DFT results

Compound	Symmetry	Case	experimental value	Method	Remark	E_vac − EF [eV]
Mg2Sc2Ir4B (1 0 1)	I4/mmm	film thickness 9.4 Å	-	optB88-vdW	-	4.31
Cr3Al4 (1 0 0)	I4/mmm	film thickness 7.5 Å	-	MVS	doubtful	3.89
Ru5Rh	C2/m	(001) surface, 8.5 Å film	-	MGGAC	-	5.04
Sc6RuGa2 (10-10)	P-62m	film thickness 13.2 Å	-	LDA	-	2.94
VSnS2Se2	P2/m	ultrathin sheet, 2 layers thick	-	vdW-DF-C09	-	5.70
Sr2CoPtO6	-	(100)-cut slab, around 8 angstroms thick, outermost oxygen swapped out for sulfur	-	PBEsol	-	5.84
Ba2Mg3Pt2 (1 1 0)	C2/m	film thickness 8.0 Å	-	PBEsol	-	2.52
TaNb2WC4	R3m	(11-20) surface, 7.8 Å film	-	HSE06	-	3.96
LaIrZn (11-20)	P-6m2	film thickness 10.8 Å	-	r²SCAN	-	3.33
Li2NiO2	-	(0001)-cut slab, around 10 angstroms thick, outermost lithium swapped out for copper	-	r²SCAN	-	4.32
Nb8Au (1 0 0)	I4/mmm	film thickness 14.5 Å	-	SOGGA	-	3.82
Ba3Ga4Si2 (1 1 0)	C2/m	film thickness 16.2 Å	-	r2SCAN+D3(BJ)	-	3.05
Pt3Ag2 (1 0 1)	I4/mmm	film thickness 8.3 Å	-	GAM	-	4.68
HfAlC2 (1 1 0)	P4/mmm	film thickness 6.8 Å	-	r²SCAN	-	4.43
YPdGa (0 0 1)	Pnma	film thickness 3.8 Å	-	HSE06	-	2.82
YZn4Ga2	Cmmm	(110) surface, 3.9 Å film	-	MGGAC	doubtful	4.34
rhenium trioxide (ReO3)	P6/mmm	(10-10) surface plane, film thickness 12.3 Å	ReO3 (Pm-3m): work function = 6.75 eV (polycrystalline thin film)	OFR2	-	6.41
V5WRu4 (1 0 1)	P4/mmm	film thickness 11.7 Å	-	r2SCAN+SOC	-	4.04
TiCu4 (1 0 0)	Pnma	film thickness 6.7 Å	-	HSE06	-	4.12
VTe4	P4/nbm	sheet, 1 layer	-	r²SCAN	-	5.06
Rh4Pt5Zn (1 0 1)	P4/mmm	film thickness 8.1 Å	-	HSE06	-	4.77
Ti2NbIn (1 1 0)	P4/mmm	film thickness 4.7 Å	-	r2SCAN+SOC	-	4.47
CaTl3 (1 1 1)	Pm-3m	film thickness 11.0 Å	-	LDA	-	3.85
BaCu2In (10-10)	P6_3/mmc	film thickness 3.9 Å	-	LDA	-	3.61
Pt8Ge (0 0 1)	I4/mmm	film thickness 4.0 Å	-	r²SCAN	-	5.63
Ni5GaSe2	-	sheet	-	HSE06	-	5.09
V5Cr3 (1 1 0)	P4/mmm	film thickness 8.2 Å	-	r²SCAN	-	4.84
Ti3Cu4Al2 (11-20)	P-3m1	film thickness 8.5 Å	-	LDA	-	4.29
LaNi4Zn2 (1 0 0)	I4/mmm	film thickness 9.3 Å	-	r²SCAN	-	4.00
NiTa2Se6	C2/m	sheet, 1 layer	-	r2SCAN+D3(BJ)	-	5.24
TaNb11	-	(001)-cut slab, around 15 angstroms thick, outermost niobium swapped out for titanium	-	HSE06	-	3.31
hcp Ag	P63/mmc	(10-11) surface, 6.6 Å film	Ag (Fm-3m): work function = 4.7 eV (photoelectric)	HSE06	-	4.27